[HSE06 at r2SCAN's lattice] diamond cubic Si (space group Fd-3m), Se on Si's site next to interstitial F, charge +1, C1 symmetry, local vibrational mode: the only one, mainly a stretch of Si-F: harmonic wavenumber (64-site cell, one k-point) = 833 cm-1
[rev-vdW-DF2//r2SCAN+rVV10] β-Si3N4(0001) with 6.0 × 10¹⁴ cm⁻² OH and 6.0 × 10¹⁴ cm⁻² NH, (1-ethyl-1,4-cyclohexadiene)(ethylbenzene)ruthenium adsorbed, simulation cell cross-section 1.50 nm² (remark: not checked against measurements; the slab has a lower form): molecular adsorption energy (negative if bound) = -0.76 eV
[DFT-r2SCAN] wurtzite AlN co-doped with Ca (16.7% of cation sites) and Ge (16.7% of cation sites), no applied stress, one SQS realization with cell contents Al32Ca8Ge8N48, uniformly poled (one domain) (remark: not checked against measurements): piezoelectric constant e33 = 1.09 C/m², piezoelectric constant e31 = -0.53 C/m², piezoelectric constant e15 = -0.34 C/m², piezoelectric constant e31,f of a clamped film = -0.90 C/m²
[DFT-r2SCAN] interstitial H near the interface of Si3N4 on the polar faces of Al0.25Ga0.75N, 5.8 Å into the Al0.25Ga0.75N from interface 2, the N face, (000-1), of Al0.25Ga0.75N against Si3N4, bonded to 1 N at charge +1, bonded to 3 Al at charge -1 (remark: one site in one model; its depth differs with its charge; the same calculation in HSE06 missed its lab check): transition level above valence band of Al0.25Ga0.75N (+1/-1) = 2.64 eV
[ωB97M-V//ωB97X-D3(BJ)] gaseous Zn(NEtMe)2, name: bis(ethylmethylamido)zinc (remark: the ion is at best metastable): Zn 4s share of the extra electron's orbital in the relaxed anion = 46 %, N 2p share of the extra electron's orbital in the relaxed anion = 15 %, N 2s share of the extra electron's orbital in the relaxed anion = 5 %, share of the extra electron's orbital in the relaxed anion that lies outside the free atoms' occupied shells = 28 %, root-mean-square radius of the extra electron's orbital in the relaxed anion = 2.3 Å
[transition-state theory on optB88-vdW//r2SCAN+rVV10] clean (111) facet of Cu, AlCl3 adsorbed on a full inhibitor layer of butanethiol (bound by BuSH → C4H9S* + ½ H2; 6.1 per nm²), less one molecule per cell,, simulation cell cross-section 1.48 nm² (remark: not checked against measurements; the adsorbed precursor has a lower state, perhaps behind a barrier; with estimated vibrations): Arrhenius activation energy of molecular desorption (250 °C) = 0.54 eV, log10 of the rate constant of molecular desorption in s⁻¹ (150 °C) = 9.6, log10 of the rate constant of molecular desorption in s⁻¹ (250 °C) = 10.9, log10 of the rate constant of molecular desorption in s⁻¹ (350 °C) = 11.7
[r2SCAN-D4//ωB97X-D3(BJ)] homogeneous gas reaction in which VOCl3 and Al(CH3)3 swap ligands to yield VO(CH3)Cl2 and Al(CH3)2Cl (remark: not checked against measurements): reaction enthalpy at 298 K = -43.0 kJ/mol
[B2GP-PLYP-D3(BJ)//ωB97X-D3(BJ)] the gas-phase dissociation ReI5 → ReI4 + I (remark: not checked against measurements): bond dissociation energy at 0 K = 1.86 eV